1. carbon dioxide [Fm-3m, no. 225]: PW91 calculated band gap Eg 0.0 eV
2. tungsten diselenide, freestanding sheet: r2SCAN meta-GGA calculated band gap Eg 1.7 eV
3. Mg2AsF [R-3m], at 10 GPa: DFT (PBEsol) a 4.691 Å, c-axis lattice parameter 9.075 Å, ρ 4.105 g cm⁻³, average nearest-neighbor distance 2.133 Å
4. Ga2Al2As3Sb [Pm, no. 6]: DFT (PBEsol) mean atomic volume 24 Å³/atom
5. hafnium disulphide, freestanding sheet: DFT (PBE) average nearest-neighbor distance 2.558 Å, thickness d from the bottommost to the topmost atom 2.897 Å, a 3.651 Å, average nearest-neighbor distance at the 3-coordinate S site 2.558 Å
6. SrGa2 [P6/mmm]: PET-MAD-S 1.6 (machine-learned potential) lowest q = 0 optical phonon frequency ν_opt (minus sign if imaginary) 92.39 cm⁻¹
7. Lu2ScAlO6 [P4/mmm, no. 123]: HSE06 hybrid DFT calculated band gap Eg 4.1 eV
8. YSb3Te6, freestanding sheet, using the BiSb3Te6 cell parameters: HSE06 hybrid DFT (remark: doubtful) E_vac − E_VBM 5.6 eV
9. WMo3Te8 [Pmm2, no. 25], +1% [100] uniaxial strain, lateral dimensions fixed: rev-vdW-DF2 average nearest-neighbor distance 2.732 Å, shortest bond length from Te to its first coordination sphere 2.731 Å, maximum first-shell bond length around tellurium 2.741 Å
10. rutile NiF2 [P42/mnm]: DFT-LDA conduction-band effective mass 2.21 m_0
11. tungsten disulphide, freestanding sheet: DFT (PBE) calculated band gap Eg 2.0 eV
12. B5P3As2 [R3m, no. 160]: HSE06 hybrid DFT calculated band gap Eg 1.8 eV